Calculated properties

An isolated sheet of Ge1 Sb1 Sc1 Te4 was studied in DFT-PBE (remark: doubtful), where its electron affinity equals 3.35 eV.
An isolated sheet of molybdenum disulphide (MoS2) (+1.5% uniaxial strain in its plane, at right angles to a shortest lattice vector, other dimensions held) was studied in SCAN, where its electron affinity equals 4.55 eV.
An isolated sheet of Ga1 In1 S1 Se1 was studied in DFT-PBE (remark: doubtful), where its electron affinity equals 4.69 eV.
A sheet of BiSbSe3 (+2% uniaxial strain along a shortest lattice vector) was studied in DFT-PBE, where its electron affinity equals 5.17 eV.
An isolated sheet of molybdenum diselenide (MoSe2) was studied in HSE06@PBE, where its electron affinity equals 3.54 eV.
Within DFT-PBEsol, a sheet of CuF2 is found to have an electron affinity of 6.83 eV.
An isolated sheet of ordered InSe0.5S0.5 (+2.4% biaxial strain in its plane) was studied in HSE06@PBE (remark: doubtful), where its electron affinity equals 4.52 eV.
An isolated sheet of Bi1 Sb1 Se2 Te1 (+4% uniaxial strain along a shortest lattice vector, other dimensions held) was studied in RPBE, where its electron affinity equals 4.61 eV.
Within DFT-PBEsol, an isolated sheet of S1 Sb6 Te8 (+2.4% biaxial strain in its plane) is found to have an electron affinity of 4.72 eV.
A sheet of PtTe2 (+2.25% uniaxial strain along a shortest lattice vector, other dimensions held) was studied in DFT-r2SCAN, where its electron affinity equals 4.09 eV.
An isolated sheet of Br1 Cd1 I1 was studied in DFT-PBE (remark: doubtful), where its electron affinity equals 4.06 eV.
An isolated sheet of Pt1 S4 Sn1 was studied in DFT-r2SCAN, where its electron affinity equals 4.93 eV.
Within PW91, an isolated sheet of zirconium nitride iodide (ZrNI) is found to have an electron affinity of 4.39 eV.
An isolated sheet of Bi1 Ge1 S4 Sb1 was studied in PW91, where its electron affinity equals 4.97 eV.
Within DFT-r2SCAN, an isolated sheet of Cd1 Se2 Sn1 (remark: doubtful) is found to have an electron affinity of 3.96 eV.
An isolated sheet of Hf1 S5 Se1 Sn2 (-0.75% biaxial strain in its plane) was studied in optB88-vdW (remark: doubtful), where its electron affinity equals 5.98 eV.
Within DFT-PBEsol, an isolated sheet of Mo1 S2 Se2 W1 is found to have an electron affinity of 3.77 eV.
A sheet of VSSe (-1% biaxial strain in its plane) was studied in DFT-r2SCAN (remark: doubtful), where its electron affinity equals 5.65 eV.
Within DFT-HSE06, an isolated sheet of As1 Ga1 Se2 Te1 (remark: doubtful) is found to have an electron affinity of 5.15 eV.
Within DFT-PBEsol, a sheet of Al5InTe3Se3 (+2% biaxial strain in its plane) (remark: doubtful) is found to have an electron affinity of 3.83 eV.
Within WC, a sheet of ZrSnS4 (+0.5% biaxial strain in its plane) is found to have an electron affinity of 6.31 eV.
Within WC, an isolated sheet of S1 Se1 W1 (+1.5% uniaxial strain along a shortest lattice vector) (remark: doubtful) is found to have an electron affinity of 3.27 eV.
Within DFT-r2SCAN, a sheet of SnSe2 (on the lattice of SnS2) is found to have an electron affinity of 4.96 eV.
An isolated sheet of Ga2 In2 S1 Se3 (+2.4% biaxial strain in its plane) was studied in DFT-r2SCAN (remark: doubtful), where its electron affinity equals 4.64 eV.